DFT results

r2SCAN+rVV10 predicts that an isolated Sb atom on TiN(111) precovered with 1 ML of NH at the next-layer N positions (remark: an idealized termination) has a distance to the nearest H atom (at the easiest hop's saddle) of 1.76 Å, a height above the clean surface's outermost atom (at the easiest hop's saddle) of 0.81 Å, a Bader charge (at the easiest hop's saddle) of 1.26 e and a magnitude of its Hirshfeld spin moment (at the easiest hop's saddle) of 0.00 μB.